First-principles data

According to PBEsol ΔSCF on r2SCAN+rVV10 geometries, a surface Zr atom (bonded to 6 O, and to S of the adsorbate; 1.1 Å below the adsorbate-free surface's top heavy atom) beside intact adsorbed H2S on bare monoclinic ZrO2(-111) (coverage 0.75 per nm²) (remark: its lab check passed, but had no case like this; its calibration, in a metal, may not carry over; at best metastable, as a reacted form is lower; less sure for a transition metal in a compound) has a BE(Zr 3d5/2) relative to E_vac of the surface prior to adsorption (single-line experimental calibration) of 186.56 eV.